1. Li4ZrIrO6 (No. 5): DFT-r2SCAN electron mass (at 4° from [101]) 5.7 m_e, electron mass (along b) 7.0 m_e, electron mass (at 4° from [10−1]) 22 m_e
2. NaSr2CmTi4O12 (No. 111): DFT-r2SCAN electron mass (in the ab plane) 1.2 m_e, electron mass (along c) 0.52 m_e